Calculated properties

crystal	space group	case	functional	remark	result
AlN	-	Os incorporated on the Al sublattice, charge -1, spin 1, about C3v symmetry, nucleus: N with 4 Al at 1.88 to 1.90 Å, 3.61 Å from the atom with the most spin, mean of 3 alike	DD-PBE0 on HSE06 geometries	-	a_iso(¹⁴N) 1.16 MHz; ¹⁴N anisotropic hyperfine constant b (A∥ = a + 2b) 0.24 MHz; C_Q(¹⁴N) -0.11 MHz; spin-up minus spin-down electron count in the atom's Voronoi cell 0.011 electrons
GaN	-	Si incorporated on the Ga sublattice paired with Ca incorporated on the Ga sublattice, charge +1, spin 1/2, about C1 symmetry, nucleus: N with 3 Ga at 1.96 to 1.98 Å and 1 Ca at 2.26 Å, with the most spin	hybrid DFT (HSE06)	-	a_iso(¹⁴N) 28.3 MHz; ¹⁴N anisotropic hyperfine constant b (A∥ = a + 2b) 36.1 MHz; C_Q(¹⁴N) 4.03 MHz; electric field gradient asymmetry parameter 0.02; spin-up minus spin-down electron count in the atom's Voronoi cell 0.768 electrons; spin-up minus spin-down s occupation in the atom's PAW sphere 0.020 electrons
beta-N₄Si₃	-	interstitial Rh, charge 0, spin 1/2, about C1 symmetry, nucleus: N with 3 Si at 1.74 to 1.76 Å and 1 Rh at 2.43 Å, 2.43 Å from the atom with the most spin	r2SCAN on HSE06 geometries	in a test radical the isotropic part was over 25% off the all-electron value	a_iso(¹⁴N) 3.51 MHz; ¹⁴N anisotropic hyperfine constant b (A∥ = a + 2b) 1.27 MHz
BN	F-43m	Si incorporated on the B sublattice paired with O incorporated on the N sublattice, charge +1, spin 1/2, about Cs symmetry, nucleus: N with 3 B at 1.56 to 1.57 Å and 1 Si at 1.69 Å, 3.09 Å from the atom with the most spin, mean of 2 alike	r2SCAN on HSE06 geometries	this charge is never the stable one; in a test radical the isotropic part was over 25% off the all-electron value	a_iso(¹⁴N) 6.91 MHz; ¹⁴N anisotropic hyperfine constant b (A∥ = a + 2b) 1.10 MHz